First-principles data

- KV₂Br₃Cl₃ (space group #8): r2SCAN meta-GGA mean separation ⟨d⟩ between chlorine and its 2 closest neighbors 2.423 Å, mean separation ⟨d⟩ between bromine and its 2 closest neighbors 2.599 Å
- HgIn₂PbI₂Cl₂ (space group #8): r2SCAN meta-GGA mean separation ⟨d⟩ between chlorine and its 2 closest neighbors 2.906 Å, mean separation ⟨d⟩ between iodine and its 2 closest neighbors 3.264 Å
- Zr₂IClBr₄ (space group #38): r2SCAN+D3(BJ) mean separation ⟨d⟩ between chlorine and its 2 closest neighbors 2.586 Å
- InSb₂S₄Cl (space group #12): r2SCAN+D3(BJ) mean separation ⟨d⟩ between chlorine and its 2 closest neighbors 2.688 Å
- KMgSbBr4Cl2 (space group C2): HSE06 hybrid DFT mean separation ⟨d⟩ between chlorine and its 2 closest neighbors 2.601 Å, mean separation ⟨d⟩ between bromine and its 2 closest neighbors 2.747 Å
- Ag₃Br₂Cl₃ (space group #8): r2SCAN meta-GGA mean separation ⟨d⟩ between chlorine and its 2 closest neighbors 2.498 Å, mean separation ⟨d⟩ between bromine and its 2 closest neighbors 2.615 Å
- Cd₄AtCl₇ (space group #1): DFT (PBEsol) mean separation ⟨d⟩ between chlorine and its 2 closest neighbors 2.477 Å